According to DFT (r2SCAN), MnP-type nickel germanide has a density of states within about 0.2 eV of the Fermi level of 0.276 states/eV per atom.
According to DFT (PBE), the trigonal AgCoNiAl3 (11-20) surface [P3m1] (d_slab = 6.3 Å) has a density of states within about 0.2 eV of the Fermi level of 0.669 states/eV per atom.